Calculated properties

According to r2SCAN+D3(BJ), a neutral Hf vacancy (site 2 of 3) in Hf3ZrSe7Te (P3m1) (36-atom cell) has a mean outward shift of the defect site's first shell of neighbours of -0.107 Å and a largest shift of a host atom of 0.129 Å.
According to DFT (LDA), a (110) slab of Zr8C3N2 (C2/m) (film thickness 16.7 Å) has a density of states within about 0.2 eV of the Fermi level of 0.640 states/eV per atom.